r2SCAN+rVV10 gives Pca2₁ Hf0.5Zr0.5O2 with 9.38% Be on cation sites, compensated by vacancies on 4.69% of O sites (stress-free, one quasi-random Zr15Hf14Be3O61 cell) (remark: not checked against measurements) a Hill bulk modulus of 197 GPa and a Hill shear modulus of 90 GPa.

PBEsol predicts that polar orthorhombic (Pca21) Hf0.5Zr0.5O2 with Al on 6.25% of the cation sites, Si on 3.12% of the cation sites and compensating vacancies on 1.56% of the O sites (stress-free, one quasi-random Zr15Hf14Al2SiO63 cell) (remark: not checked against measurements; uncertain, as one strain is very soft) has a Hill bulk modulus of 192 GPa and a Hill shear modulus of 68 GPa.

r2SCAN gives the polar Pca2₁ phase of Hf0.5Zr0.5O2 with 18.8 cat.% Sn (stress-free, one quasi-random Hf13Zr13Sn6O64 cell) (remark: not checked against measurements; uncertain, as one strain is very soft) a Hill bulk modulus of 133 GPa and a Hill shear modulus of 91 GPa.

r2SCAN+rVV10 predicts that Si-doped monoclinic (P21/c) ZrO2 with 6.25% of the cation sites substituted, the dopants filling adjacent cation planes in turn, normal to the polar phase's c axis (stress-free, Zr30Si2O64 cell) (remark: not checked against measurements; the monoclinic phase is strongly distorted) has a Hill bulk modulus of 183 GPa and a Hill shear modulus of 82 GPa.